DFT results

compound  space group  functional  result
Sc₄RhAl₃  P4/mmm  r2SCAN  Sc 3d PDOS at E_F (states/eV/Sc atom) 0.48; Rh 4d PDOS at E_F (states/eV/Rh atom) 0.59; Al 3p PDOS at E_F (states/eV/Al atom) 0.15
La₆SbAs₂Se₃  C2/m  r2SCAN+rVV10  Se 4p PDOS at E_F (states/eV/Se atom) 0.057
Pt₅Cu₄Ga  P4/mmm  r2SCAN  Pt 5d PDOS at E_F (states/eV/Pt atom) 0.49; Cu 3d PDOS at E_F (states/eV/Cu atom) 0.29; Ga 4s PDOS at E_F (states/eV/Ga atom) 0.027; Ga 4p PDOS at E_F (states/eV/Ga atom) 0.18
Pt₈Cu₂Sn  C2/m  r2SCAN  Pt 5d PDOS at E_F (states/eV/Pt atom) 0.87; Cu 3d PDOS at E_F (states/eV/Cu atom) 0.21; Sn 5s PDOS at E_F (states/eV/Sn atom) 0.068; Sn 5p PDOS at E_F (states/eV/Sn atom) 0.20